- Co(0001) (clean) vs. a-SiO₂ (4.1 OH nm⁻²), initial uptake of tetrakis(ethylmethylamido)hafnium with no inhibitor, under 10 Pa of precursor: transition-state theory on rev-vdW-DF2//r2SCAN+rVV10 (no better than guessing on published processes) (remark: this method missed its lab check on sticking probabilities; first steps on ideal surfaces, not a film's selectivity; one patch of a glass that a learned potential made; the slab has a lower form; this approach missed its lab check on selectivity; uptake on Co(0001) may be too high; uptake on SiO2 may be too high) log10 of the ratio of the uptake rate on Co(0001) to that on SiO₂ at 150 °C 0.0, log10 of the ratio of the uptake rate on Co(0001) to that on SiO₂ at 250 °C 0.0, log10 of the ratio of the uptake rate on Co(0001) to that on SiO₂ at 350 °C 0.0
- Ru(0001) surface covered by a quarter monolayer of oxygen on hcp sites in a (2×2) pattern, MoCl5 adsorbed on a full inhibitor layer of aniline (bound by aniline → C6H6N* + ½ H2; 4.0 per nm²), A = 1.76 nm² per cell: transition-state theory on r2SCAN+rVV10 (remark: not checked against measurements; each molecule is taken to wait as the bound ion; the adsorbed precursor is ionized, so this holds only at about one per cell; with estimated vibrations) Arrhenius activation energy of molecular desorption at 400 °C 1.52 eV, log10 A (s⁻¹), molecular desorption, 400 °C 16.8, base-10 logarithm of the rate constant for desorption of the intact molecule in s⁻¹ at 250 °C 2.2, base-10 logarithm of the rate constant for desorption of the intact molecule in s⁻¹ at 400 °C 5.5, base-10 logarithm of the rate constant for desorption of the intact molecule in s⁻¹ at 550 °C 7.5
- OH-terminated amorphous SiO₂ (4.1 OH nm⁻²), reaction O-H* + AlH3(NMe3) → O-AlH2(NMe3)* + H2 (AlH3(NMe3) = trihydrido(trimethylamine)aluminium) at a full inhibitor layer of (dimethylamino)trimethylsilane (bound by SiMe3(NMe2) + H* → SiC3H9* + C2H7N; 2.8 per nm²), less one molecule per cell,, A = 1.45 nm² per cell: r2SCAN+rVV10 (remark: one patch of a glass that a learned potential made; the slab has a lower form) QTAIM charge of the reacting Al atom at the transition state 2.42 e
- a-Al₂O₃ with 7.2 F/nm², reaction [C6H7N]* + MoCl5 → [C6H7N]·MoCl5 at a full inhibitor layer of aniline (bound by aniline → aniline*; 0.9 per nm²), 1.11 nm² periodic slab, gas held at 10 Pa: transition-state theory on optB88-vdW//r2SCAN+rVV10 (remark: not checked against measurements; one patch of a glass that a learned potential made; the slab has a lower form; with estimated vibrations) common logarithm of the forward reaction rate coefficient (per second, from the adsorbed state) at 400 °C 3.7
- OH-terminated monoclinic HfO₂(1̄11) (2.3 terminal and 2.3 bridging OH nm⁻²), reaction Ru(dmbd)(CO)3 → Ru(dmbd)(CO)2* + CO (Ru(dmbd)(CO)3 = tricarbonyl(2,3-dimethylbutadiene)ruthenium), 1.31 nm² periodic slab, gas held at 10 Pa: transition-state theory on ωB97M-V//r2SCAN+rVV10 (remark: r2SCAN+rVV10 missed its lab check on sticking probabilities; with estimated vibrations) Arrhenius activation energy referenced to the adsorbed state at 250 °C 1.42 eV, common logarithm of the forward reaction rate coefficient (per second, from the adsorbed state) at 250 °C -0.1, lg(k_rev/s⁻¹), T = 250 °C 3.8, log10 of the reaction probability at 250 °C -9.4
- wurtzite-structure (B4) CoO(0001) with 5.7 bridging OH per nm², standing in for the native oxide of cobalt, reaction Mo(cht)(CO)3 → Mo(cht)(CO)2* + CO (Mo(cht)(CO)3 = tricarbonyl(cycloheptatriene)molybdenum), A = 1.40 nm² per cell: rev-vdW-DF2//r2SCAN+rVV10 (remark: r2SCAN+rVV10 missed its lab check on barriers; an approximate top, which may be no true saddle; the saddle may be that of another motion; this method nearly closes the oxide's gap) apparent barrier (transition state vs. separated reactants) -0.45 eV
- Cu(111) (clean surface), TiI4 adsorbed, A = 0.88 nm² per cell: r2SCAN+rVV10 change in surface dipole moment per simulation cell upon adsorption (positive when its positive end faces outward) 0.27 e Å, work function change upon adsorption -0.53 eV, ZPE correction to the adsorption energy -0.01 eV, entropy change on adsorption (harmonic approximation, 250 °C, 1 bar) -176 J/(mol K)
- model native oxide of Mo: a-MoO₃, 4.1 OH nm⁻², HfCl4 adsorbed on a full inhibitor layer of pyridine (bound by pyridine → C5H4N* + H*; 2.0 per nm²), less one molecule per cell,, A = 1.46 nm² per cell: HSE06-D3(BJ)//r2SCAN+rVV10 (remark: not checked against measurements; a better pose may have been missed; one patch of a glass that a learned potential made) E_ads of the molecule (negative = bound) -1.68 eV
- Mo(110)-(2×1)-O (0.5 ML, threefold hollow sites), reaction Ru(tmm)(CO)3 → RuC6H6O2* + CO* (Ru(tmm)(CO)3 = tricarbonyl(trimethylenemethane)ruthenium) at a full inhibitor layer of butanethiol (bound by BuSH → C4H9S* + ½ H2; 5.0 per nm²), A = 1.82 nm² per cell: rev-vdW-DF2//r2SCAN+rVV10 (remark: not checked against measurements; a structure isn't fully relaxed; from a constrained structure, not a true saddle) apparent barrier (transition state vs. separated reactants) 3.56 eV, activation barrier from the adsorbed state 4.04 eV, change in transition-state energy on inhibition, inhibited minus uninhibited, most favourable site on each surface 3.78 eV
- clean TiN(100), reaction LaCp3 → La(C5H5)2* + C5H5* (LaCp3 = tris(cyclopentadienyl)lanthanum) at a full inhibitor layer of butanethiol (bound by BuSH → C4H9S* + ½ H2; 5.6 per nm²), less one molecule per cell,, A = 1.78 nm² per cell: rev-vdW-DF2//r2SCAN+rVV10 (remark: not checked against measurements; from a constrained structure, not a true saddle; the reference layer relaxed to a lower form) apparent barrier (transition state vs. separated reactants) 5.22 eV, activation barrier from the adsorbed state 5.96 eV, change in transition-state energy on inhibition, inhibited minus uninhibited, most favourable site on each surface 5.75 eV
- disordered RuO2 layer on Ru(0001), with 3.8 OH per nm² (a model of ruthenium's native oxide), reaction Ru(tmm)(CO)3 → Ru(tmm)(CO)2* + CO (Ru(tmm)(CO)3 = tricarbonyl(trimethylenemethane)ruthenium) at a full inhibitor layer of acetylacetone (enol) (bound by Hacac + OH* → C5H7O2* + H2O; 2.5 per nm²), 1.57 nm² cell, gas at 10 Pa: transition-state theory on r2SCAN+rVV10 (remark: not checked against measurements; from a constrained structure, not a true saddle; its electronic state is in doubt; one patch of a glass that a learned potential made; the constraint may raise the top; the true top may be higher; with estimated vibrations) Arrhenius activation energy referenced to the adsorbed state at 250 °C 1.43 eV, common logarithm of the forward reaction rate coefficient (per second, from the adsorbed state) at 250 °C -0.9, log10 of the reaction probability at 250 °C -10.1
- OH-terminated amorphous TiO₂ (4.1 OH nm⁻²), reaction Ru(acac)2(CO)2 → RuC12H14O6* (in which its C bonds to the surface's O; Ru(acac)2(CO)2 = bis(acetylacetonato)dicarbonylruthenium), 1.46 nm² periodic slab, gas held at 10 Pa: transition-state theory on optB88-vdW//r2SCAN+rVV10 (remark: r2SCAN+rVV10 missed its lab check on sticking probabilities; a lower, reacted state exists; one patch of a glass that a learned potential made; the product can fall back, so it assumes a further step that takes 1 s; with estimated vibrations) log₁₀ of the net reaction rate per surface site (s⁻¹) at 150 °C, side reactions ignored -11.0, log₁₀ of the net reaction rate per surface site (s⁻¹) at 250 °C, side reactions ignored -12.1, log₁₀ of the net reaction rate per surface site (s⁻¹) at 350 °C, side reactions ignored -12.9, log₁₀ of the net reaction rate per surface site (s⁻¹) at 450 °C, side reactions ignored -13.5